Compound  Symmetry  Case  Method  Remark  Result
Ca3 Cr1 N3(001) surface  No. 63  d_slab = 12.5 Å  LDA  -  DOS within ~0.2 eV of EF 0.351 states/eV per atom; DOS spin polarization near EF 31.98 %; maximum site-projected spin moment 0.750 μ_B
Co1 Ni1 Zn2(110) surface  No. 225  d_slab = 8.0 Å  r²SCAN  -  DOS within ~0.2 eV of EF 0.510 states/eV per atom; DOS spin polarization near EF -24.68 %; maximum site-projected spin moment 1.646 μ_B
Nb4 Sb1 Se8(001) surface  No. 216  d_slab = 15.8 Å  HSE06  -  DOS within ~0.2 eV of EF 0.266 states/eV per atom
Fe1 Nb2(100) surface  No. 139  d_slab = 4.7 Å  HSE06  -  DOS within ~0.2 eV of EF 0.572 states/eV per atom; DOS spin polarization near EF 18.38 %; maximum site-projected spin moment 3.159 μ_B
Ag1 In5 La6  -  (010) surface slab, thickness ≈ 8 Å, indexed as {110} in the underlying cubic cell, Al substituted for the outermost In  GGA-PBEsol  -  DOS within ~0.2 eV of EF 1.191 states/eV per atom
Ir3 Sc4(0001) surface  No. 166  d_slab = 21.9 Å  HSE12s  -  DOS within ~0.2 eV of EF 0.568 states/eV per atom
MnAl4  -  (110) film, about 9 Å thick ({210} on the underlying cubic axes), with Tl for the outermost Al  r²SCAN  -  DOS within ~0.2 eV of EF 0.419 states/eV per atom; DOS spin polarization near EF -22.39 %; maximum site-projected spin moment 2.785 μ_B
Ge1 La1 N1 Ni1  No. 129  -  EV93  -  DOS within ~0.2 eV of EF 0.509 states/eV per atom
Ag3 Au2 Pd2  No. 12  -  optB86b-vdW  -  DOS within ~0.2 eV of EF 0.312 states/eV per atom
Ag2 F5 Zn1(010) surface  No. 63  d_slab = 10.8 Å  GGA-PBEsol  -  DOS within ~0.2 eV of EF 0.467 states/eV per atom
Al1 Zn1 Zr2  -  (100) surface slab, t_film ≈ 11 Å, surface ∥ parent {110}_tet  r²SCAN  -  DOS within ~0.2 eV of EF 0.875 states/eV per atom
Cu1 Pt2(100) surface  No. 63  d_slab = 5.6 Å  HSE06  -  DOS within ~0.2 eV of EF 0.651 states/eV per atom
Cu2 In1 Pt3(010) surface  No. 65  d_slab = 12.1 Å  GGA-PBEsol  -  DOS within ~0.2 eV of EF 0.396 states/eV per atom
TaNi2P2  P-3m1  (10-11) surface, 13.8 Å film  GGA-PBEsol  -  DOS within ~0.2 eV of EF 0.570 states/eV per atom
Ir3 Mo1 Ti4  No. 139  -  r²SCAN  -  DOS within ~0.2 eV of EF 0.508 states/eV per atom
Bi1 Sn4 Te5(110) surface  No. 87  d_slab = 14.1 Å  BEEF-vdW  doubtful  DOS within ~0.2 eV of EF 0.479 states/eV per atom